PBEsol ΔSCF on r2SCAN+rVV10 geometries predicts that a surface Zr atom (bonded to 6 O, and to O of the adsorbate; 1.8 Å below the adsorbate-free surface's top heavy atom) beside reacted H2O2 (split into HO2 (on Zr) and H (on O)) on monoclinic ZrO2(-111) hydroxylated to 4.5 bridged OH groups/nm² (coverage 0.75 per nm²) (remark: its lab check passed, but had no case like this; its calibration, in a metal, may not carry over; other products may be lower; less sure for a transition metal in a compound) has a Zr 3d5/2 core-electron binding energy (CEBE) from the adsorbate-free substrate's vacuum level on a scale anchored to one measured line of 185.77 eV.